Simulation summary

| Compound | Case | Method | Remark | log10 of the site-normalised net rate (s⁻¹) at 150 °C, parallel reactions not considered | log10 of the site-normalised net rate (s⁻¹) at 250 °C, parallel reactions not considered | log10 of the site-normalised net rate (s⁻¹) at 350 °C, parallel reactions not considered | log10 of the site-normalised net rate (s⁻¹) at 450 °C, parallel reactions not considered |
|---|---|---|---|---|---|---|---|
| bare Ru(0001) | reaction C5HF6O2* + H2O → Hhfac + OH* at a full inhibitor layer of hexafluoroacetylacetone (enol) (bound by Hhfac → C5HO2F6* + ½ H2; 2.5 per nm²), 1.57 nm² cell, gas at 10 Pa | transition-state theory on r²SCAN+rVV10 | this method missed its lab check on layers' densities and losses; includes a rearrangement of the surface; the loss may only thin the layer | -10.6 | -7.0 | -4.5 | -2.7 |
| methylated a-SiO₂ slab modeling SiOCH, bearing 2.8 Si-CH₃ groups and 1.4 OH groups per nm² | reaction O-H* + Ru(cymene)(chd) → O-Ru(cymene)(chd·H)* (Ru(cymene)(chd) = (1,3-cyclohexadiene)(p-cymene)ruthenium), 1.45 nm² cell, gas at 10 Pa | transition-state theory on optB88-vdW//r²SCAN+rVV10 | r2SCAN+rVV10 missed its lab check on sticking probabilities; a lower path may exist; one patch of a glass that a learned potential made; the product can fall back, so it assumes a further step that takes 1 s; the slab may have a lower form | -6.5 | -8.4 | -9.7 | -10.6 |
| amorphous Si₃N₄ with surface densities of 4.3 NH₂ and 4.3 NH per nm² | reaction N-H* + ZrCp(NMe2)3 → N-Zr(NMe2)3* + CpH (ZrCp(NMe2)3 = (cyclopentadienyl)tris(dimethylamido)zirconium), 1.16 nm² cell, gas at 10 Pa | transition-state theory on HSE06-D3(BJ)//r²SCAN+rVV10 | r2SCAN+rVV10 missed its lab check on sticking probabilities; includes a surface proton's move; its edge-sharing tetrahedra may be unusually reactive; one patch of a glass that a learned potential made; the slab has a lower form; with estimated vibrations | -8.1 | -7.4 | -6.9 | -6.5 |